First-principles data

We ran PBEsol on tetragonal Ni3Al2 [P4/mmm, No. 123] (under biaxial strain of +2.25% in the (001) plane) (remark: doubtful) and found that its maximum site-projected spin moment is 0.109 Bohr magnetons. When Mg6S2SeTe3 [Cm] is calculated with LDA, the hole eff. mass (directional harmonic avg.) is 0.773 m₀. We ran HSE06@PBE on a 2D sheet of Hg3AsSe4I (biaxial in-plane strain ε = +1%) and found that its theoretical Eg (direct) is 2.698 eV. We ran vdW-DF on hexagonal GaBN2 [P-62m, No. 189] (at 1 gigapascals) and found that its hole eff. mass (directional harmonic avg.) is 1.188 m₀. We ran PBEsol on tetragonal ThGa2 [I4_1/amd, No. 141] (under biaxial strain of -0.8% in the (001) plane) and found that its frequency of the lowest Γ-point optical mode (negative values denote imaginary frequencies) is 56.69 cm-1. We ran PBEsol on a 2D sheet of CoCrCl6 and found that its E_vac − E_VBM is 6.4 eV. We ran PBE on K2TaNbO6 [R3m] (remark: doubtful) and found that its hole eff. mass (directional harmonic avg.) is 1.595 m₀. When monoclinic Ge4SSe2Te [C2/m, No. 12] is calculated with PBEsol, the volume per atom is 22 Å3/atom. When hcp Ir (under biaxial strain of +1% in the (0001) plane) is calculated with r²SCAN, the lattice strain Δd/d0 of the (0001) planes is -0.760 %. We ran PBE on anti-CdI2-type Ti2O [P-3m1] (at 2 GPa) and found that its theoretical band gap is 0.0 eV. When orthorhombic Hf2ZrAl [Pmm2, No. 25] (under biaxial strain of -1.6% in the (010) plane) is calculated with PBE, the volume per atom is 21 Å3/atom. When Ag [P6/mmm] is calculated with PBEsol, the mass per unit volume is 10.54 g/cm³, the average nearest-neighbor distance is 2.697 Å, the lattice parameter a is 4.625 Å, the c-axis lattice parameter is 2.752 Å and the average distance from the Ag site to its first coordination shell is 2.906 Å. When Ag (phase not stated) is measured, the density is 10.5 g/cm³ (293 K, cubic). When trigonal Ga4Te2SeS [P3m1, No. 156] (under biaxial strain of -2.4% in the (0001) plane) is calculated with LDA, the E_strained − E_unstrained is 9.955 meV atom⁻¹ and the direction-averaged in-plane stress σip (positive for tension) is -2.723 GPa. We ran PBE on TaSiCSn [Pmm2] and found that its volume per atom is 17 Å3/atom. We ran PET-MAD-S 1.6 (machine-learned potential) on trigonal SnSi5 [P3m1, No. 156] (under biaxial strain of +0.5% in the (0001) plane) and found that its volume per atom is 23 Å3/atom. We ran PBEsol on rhombohedral ordered Sn2.5Ge0.5C2 [R3m, No. 160] (at 20 gigapascals) and found that its lattice parameter a is 3.441 Å, its c-axis lattice parameter is 45.52 Å, its mass per unit volume is 7.620 g/cm³, its average nearest-neighbor distance is 2.138 Å, its shortest Ge–neighbor distance in the first coordination shell is 2.488 Å and its largest Ge–ligand distance in the first coordination shell is 2.499 Å. When tetragonal ordered Mg0.75Zn0.25O [P4/mmm, No. 123] (uniaxial [001] strain of -1.2%) is calculated with GW (G₀W₀@PBE), the theoretical Eg (direct) is 5.374 eV. When hexagonal Zr3Si3P8 [P-6, No. 174] (at 15 gigapascals) is calculated with r²SCAN, the volume per atom is 17 Å3/atom. When tetragonal ordered Zr0.5Hf0.5O2 [P4/mmm, No. 123] is calculated with GW (G₀W₀@LDA), the theoretical band gap is 5.0 eV. We ran RPBE on trigonal ordered Ga0.875Al0.125P [P3m1, No. 156] and found that its E_form is -0.4 eV per atom. When tetragonal PtCuAl2 [P4mm, No. 99] is calculated with PBEsol, the density of states within about 0.2 eV of the Fermi energy is 0.334 states/eV per atom and the avg. Fermi velocity vF is 8.005 10⁵ m/s. We ran PBE on monoclinic CoCu3Al8 [C2, No. 5] and found that its E_form is -0.2 eV per atom. We ran PBEsol on cubic CdGa2S4 [Fd-3m, No. 227] (in the unit cell of CdIn2S4) and found that its theoretical Eg (direct) is 0.665 eV. As measured, unstrained CdGa2S4 (thiogallate, I-4) has a smallest direct gap of 3.25 eV (300 K, forbidden transition, optical). When 4H-SiC (-2.4% biaxial strain parallel to (0001), zero out-of-plane strain) is calculated with Tersoff (force field), the E_strained − E_unstrained is 24.00 meV atom⁻¹ and the direction-averaged in-plane stress σip (positive for tension) is -16.24 GPa.